First-principles data

At the PBEsol level, the band of the scissor of SiH2 bonded to C and Cl (one mode per cell) at the reacting site after the step SiH2Cl2(g) → SiH2Cl* + Cl* (at the two atoms of one dimer (bare Si and bare C)) on otherwise H-covered Si(001)-2×1 (2.4 nm² cell) (remark: the product may have lower forms) shows a band position (harmonic approximation) of 882 cm^-1.
At the ωB97X-D3(BJ) level, gaseous PtO2⁺ (doublet, cation of: platinum dioxide) shows a harm. freq. (mode 1/4, ascending) of 137 cm^-1, a harm. freq. (mode 2/4, ascending) of 138 cm^-1, a harm. freq. (mode 3/4, ascending) of 661 cm^-1 and a harm. freq. (mode 4/4, ascending) of 773 cm^-1.
At the PBEsol level, the band of the bend of OH bonded to two Hf (the lower in wavenumber of 2 such; 2 modes per cell) at the reacting site before the step OH* + EtSH → SEt* + H2O on hydroxylated m-HfO2(-111) (2.3 terminal OH and 2.3 μ-OH per nm²) (in-plane cell area of 1.3 nm²) (remark: such values missed their lab check in r2SCAN+rVV10) shows an intensity-weighted ⟨ν̃_harm⟩ of 1015 cm^-1.
According to HSE06 at r2SCAN's lattice, a substitutional C impurity at the Al site neighboring a substitutional Zn impurity at the Al site in sapphire (aluminium oxide) (charge 0, C1 symmetry, local vibrational mode: the highest of 3) (remark: its lab check passed, but had no case like this) has a harmonic wavenumber ν̃ of 1515 cm^-1.